- low-density a-InGaZnO4 (ρ = 5.24 g/cm³), Ga atom (bonded to 4 O at 1.81 to 1.99 Å), defect-free, quenched sample 6: DFT-r2SCAN (remark: such values missed their lab check; a learned potential made the glass) quadrupole coupling C_Q of ⁷¹Ga 24.7 MHz, field-gradient asymmetry η 0.39
- amorphous ternary oxide containing gallium and zinc in a mole ratio of 1 to 5, Ga atom (bonded to 4 O; 3.98 Å from the defect) at an O vacancy holding one H (charge -1; as H on metal; the missing O was bonded to 1 Ga and 3 Zn; nearest metals Zn at 1.4 Å, Zn at 1.9 Å, Zn at 2.0 Å, Ga at 2.3 Å and Zn at 3.3 Å): LAK on r²SCAN geometries (remark: such values missed their lab check; a learned potential made the glass; it may ionize in a larger cell; metals trap two of the electrons, and in HSE06 such forms are almost never as stable as charge +1; the sign means little, as η is near 1) quadrupole coupling C_Q of ⁷¹Ga 18.4 MHz
- amorphous In-Ga-Zn oxide (In:Ga:Zn = 1:3:6), Ga atom (with a share of the trapped electrons; neighbours O at 1.88, 1.93 and 1.97 Å; nearest metal Zn at 2.97 Å; 1.75 Å from the defect) at an O vacancy (charge 0; the missing O was bonded to 1 In, 1 Ga and 1 Zn; nearest metals Ga at 1.7 Å, In at 1.8 Å, Zn at 2.5 Å, Zn at 3.3 Å and Zn at 3.5 Å): DFT-r2SCAN (remark: such values missed their lab check; a learned potential made the glass; the sign means little, as η is near 1) quadrupole coupling C_Q of ⁷¹Ga 16.5 MHz, field-gradient asymmetry η 0.90
- Ga2O3 in the amorphous state, Ga atom (bonded to 4 O at 1.83 to 1.87 Å), defect-free, quenched sample 3: r²SCAN with semicore states (remark: such values missed their lab check; a learned potential made the glass; the sign means little, as η is near 1) quadrupole coupling C_Q of ⁷¹Ga -13.9 MHz
- amorphous In-Ga-Zn oxide (In:Ga:Zn = 1:4:1), Ga atom (bonded to 5 O at 1.90 to 1.99 Å), defect-free, quenched sample 2: DFT-r2SCAN (remark: such values missed their lab check; a learned potential made the glass) quadrupole coupling C_Q of ⁷¹Ga 20.9 MHz, field-gradient asymmetry η 0.24
- a-In–Ga–Zn–O with cation ratio In:Ga:Zn = 1:3:2, Ga atom (bonded to 4 O; 3.49 Å from the defect) at an O vacancy (charge 0; the missing O was bonded to 1 In, 1 Ga and 2 Zn; nearest metals Ga at 1.4 Å, Zn at 1.4 Å, In at 2.5 Å, Zn at 2.7 Å and Zn at 3.4 Å): LAK on r²SCAN geometries (remark: such values missed their lab check; a learned potential made the glass) quadrupole coupling C_Q of ⁷¹Ga -12.4 MHz
- amorphous ternary oxide containing indium and gallium in a mole ratio of 1 to 5, Ga atom (bonded to 4 O; 3.35 Å from the defect) at an O vacancy holding two H (charge 0; as two H on metals; the missing O was bonded to 1 In and 3 Ga; nearest metals Ga at 2.1 Å, Ga at 2.1 Å, In at 2.3 Å, Ga at 2.8 Å and In at 3.5 Å): DFT-r2SCAN (remark: such values missed their lab check; a learned potential made the glass) quadrupole coupling C_Q of ⁷¹Ga 21.0 MHz, field-gradient asymmetry η 0.62
- amorphous ternary oxide containing indium and gallium in a mole ratio of 1 to 1, Ga atom (bonded to 5 O at 1.88 to 2.04 Å) (the higher in coupling of 2 such), defect-free, quenched sample 3: HSE06 on r²SCAN geometries (remark: such values missed their lab check; a learned potential made the glass) quadrupole coupling C_Q of ⁷¹Ga 15.0 MHz
- a-In–Ga–Zn–O with cation ratio In:Ga:Zn = 3:1:2, Ga atom (bonded to 4 O; 3.94 Å from the defect) at an O vacancy holding two H (charge +2; as one H on metal and a hydroxyl; the missing O was bonded to 1 In, 1 Ga and 2 Zn; nearest metals Zn at 1.7 Å, Ga at 2.0 Å, Zn at 2.1 Å, In at 3.0 Å and Ga at 3.4 Å): HSE06 on r²SCAN geometries (remark: such values missed their lab check; a learned potential made the glass; includes a lasting rearrangement of the glass) quadrupole coupling C_Q of ⁷¹Ga -19.2 MHz
- a-In–Ga–Zn–O with cation ratio In:Ga:Zn = 3:1:1, Ga atom (bonded to 4 O; 3.00 Å from the defect) at an O vacancy holding one H (charge +1; as H on metal; the missing O was bonded to 2 In and 2 Zn; nearest metals Zn at 1.8 Å, In at 2.2 Å, Zn at 2.6 Å, In at 3.1 Å and Ga at 3.1 Å): LAK on r²SCAN geometries (remark: such values missed their lab check; a learned potential made the glass) quadrupole coupling C_Q of ⁷¹Ga -17.4 MHz
- a-In–Ga–Zn–O with cation ratio In:Ga:Zn = 2:3:1, Ga atom (bonded to 4 O; 3.26 Å from the defect) at interstitial H (charge -1; as a hydroxyl; nearest metals Zn at 2.4 Å, In at 2.5 Å, In at 2.5 Å, In at 2.6 Å and In at 2.9 Å): LAK on r²SCAN geometries (remark: such values missed their lab check; a learned potential made the glass; metals trap two of the electrons, and in HSE06 such forms are almost never as stable as charge +1; includes a lasting rearrangement of the glass; the sign means little, as η is near 1) quadrupole coupling C_Q of ⁷¹Ga -10.0 MHz
- a-In–Ga–Zn–O with cation ratio In:Ga:Zn = 1:2:1, Ga atom (bonded to 5 O; 3.16 Å from the defect) at interstitial H (charge -1; as H on metal; nearest metals Ga at 1.7 Å, Zn at 1.7 Å, Ga at 2.5 Å, Zn at 2.7 Å and Ga at 3.0 Å): DFT-r2SCAN (remark: such values missed their lab check; a learned potential made the glass; usually not the lowest form at this charge; includes a lasting rearrangement of the glass) quadrupole coupling C_Q of ⁷¹Ga 16.6 MHz, field-gradient asymmetry η 0.42